Crystal & Space group & Case & Theory & Remark & Total mass-weighted distortion ΔQ (-2/-3) [amu^½ Å] & Maximum displacement of any atom between the q = -2 and q = -3 geometries [Å] \\
\hline
monoclinic hafnium oxide & P2₁/c, monoclinic & V_{Hf}, total magnetic moment 0 μB for q = -2 and 1 μB for q = -3, metastable configuration at q = -3 & DD-r2SCAN & one charge is never the lowest (negative U) & 7.55 & 1.13 \\